Si0.5Ge0.5(100)-(2×1), with one H on each dimer atom, after adsorbing 13.1 O per nm², 1.23 nm² cell; r2SCAN+rVV10 (remark: a rebuilt layer, which a real surface needn't reach; one random arrangement of the alloy); mean atoms-in-molecules (AIM) charge on added O attached to 2 Si and sitting more than 0.6 Å below the highest of them -1.69 e; mean bonded O–Si interatomic distance for introduced oxygen (coordinated by 2 Si, at least one exceeding its height by more than 0.6 Å) 1.632 Å
amorphous SiO2 with 4.1 OH per nm², O atom (in a molecule with no bond to the surface; bonded to H and C; donating an H bond to O) of intact adsorbed tBuCOOH, coverage 0.69 per nm²; r2SCAN ΔSCF on r2SCAN+rVV10 geometries (remark: its lab check passed, but had no case like this; one small patch, and a learned potential made the glass; the surface is metastable, as it has a lower form); EB(O 1s) (adsorbate-free surface E_vac = 0, calibrated to one experimental line) 539.46 eV; O 1s CLS relative to the substrate component 1.26 eV; O 1s initial-state shift vs. the substrate line 0.97 eV; O 1s XPS shift due to final-state effects, measured from the substrate's own peak 0.29 eV
isolated K⁰–In⁰ atom pair, lowest electronic state found, unrestricted calculation; scalar-relativistic LDA (remark: unlike r2SCAN's); number of unpaired electrons (nα − nβ) at r = 0.45 Å 0.00; number of unpaired electrons (nα − nβ) at r = 0.5 Å 2
an O vacancy in amorphous In-Ga-Zn oxide (In:Ga:Zn = 1:3:6), 154-atom sample no. 1; DD-PBE0 (remark: a learned potential made the glass; not checked against measurements); long-range migration barrier from the lowest-energy site, charge state +2 1.86 eV